| Crystal | Symmetry | System | Theory | Magnetic moment per atom [Bohr magnetons per atom] |
|---|---|---|---|---|
| CrWCN(11-20) surface | P3m1 | thickness t = 4.2 Å | SCAN+rVV10 | 0.25 |